{"formula": "Ir2Ru3Nb3", "sg": "Pmmm, #47", "xc": "r²SCAN", "volume per atom [Å^3/atom]": 15}
{"formula": "Y3Ni2In3", "sg": "P-62m", "xc": "r²SCAN", "volume per atom [Å^3/atom]": 22}
{"formula": "RbNaNpCl6", "sg": "P-31c", "xc": "r²SCAN+rVV10", "volume per atom [Å^3/atom]": 33}
{"formula": "La2CuMnS5", "sg": "Cmc21", "xc": "r²SCAN", "volume per atom [Å^3/atom]": 21}
{"formula": "AgPdNi", "sg": "P4/nmm, #129", "xc": "r²SCAN", "volume per atom [Å^3/atom]": 14}
{"formula": "CrLi8S6", "sg": "P6_3cm, #185", "xc": "r²SCAN", "volume per atom [Å^3/atom]": 18}
{"formula": "AlPd4Ni", "sg": "Cmmm, #65", "xc": "r²SCAN", "volume per atom [Å^3/atom]": 14}
{"formula": "SnPb3Ca2Te6", "sg": "C2/m, #12", "xc": "r²SCAN+rVV10", "volume per atom [Å^3/atom]": 33}
{"formula": "IrNi2Fe3", "sg": "Cmmm, #65", "xc": "r²SCAN", "volume per atom [Å^3/atom]": 12}
{"formula": "KPuTiO6", "sg": "P-31c", "xc": "r²SCAN+U", "volume per atom [Å^3/atom]": 16}
{"formula": "VInBaF6", "sg": "P3m1, #156", "xc": "r²SCAN+U", "volume per atom [Å^3/atom]": 15}
{"formula": "Tl2Mn2AsS6", "sg": "C2/m", "xc": "r²SCAN", "volume per atom [Å^3/atom]": 22}